1. C (space group Fd-3m), Cl on C's site, charge +1, spin 1, about C2v symmetry, nucleus: Cl with 4 C at 1.69 to 2.03 Å, part of the defect, 2.03 Å from the atom with the most spin: HSE06 (remark: the isotropic part lacks core polarization; in a test radical the isotropic part was over 25% off the all-electron value) isotropic ³⁵Cl hyperfine coupling a 268 MHz, axial ³⁵Cl hyperfine coupling b (A∥ = a + 2b) -9.38 MHz
2. β-SiC, Cl replacing C, 3C polytype, charge +2, spin 1/2, about Td symmetry, nucleus: Cl with 4 Si at 2.30 to 2.31 Å, part of the defect, 2.3 Å from the atom with the most spin: r²SCAN on HSE06 geometries (remark: the cell is far too small for this state; the isotropic part lacks core polarization; in a test radical the isotropic part was over 25% off the all-electron value) isotropic ³⁵Cl hyperfine coupling a 95.2 MHz, axial ³⁵Cl hyperfine coupling b (A∥ = a + 2b) 0.00 MHz
3. zinc blende GaAs (space group F-43m), Cl replacing As, charge +1, spin 1/2, about C3v symmetry, nucleus: Cl with 3 Ga at 2.58 to 2.60 Å, part of the defect, 3.04 Å from the atom with the most spin: r²SCAN on HSE06 geometries (remark: this charge is never the stable one; the isotropic part lacks core polarization; in a test radical the isotropic part was over 25% off the all-electron value) isotropic ³⁵Cl hyperfine coupling a 131 MHz, axial ³⁵Cl hyperfine coupling b (A∥ = a + 2b) 7.01 MHz
4. wurtzite AlN, Cl replacing N, charge +1, spin 1/2, about Cs symmetry, nucleus: Cl with 4 Al at 2.28 to 2.46 Å, part of the defect, 2.46 Å from the atom with the most spin: PBEsol on HSE06 geometries (remark: the isotropic part lacks core polarization; in a test radical the isotropic part was over 25% off the all-electron value) isotropic ³⁵Cl hyperfine coupling a -0.09 MHz, axial ³⁵Cl hyperfine coupling b (A∥ = a + 2b) 0.18 MHz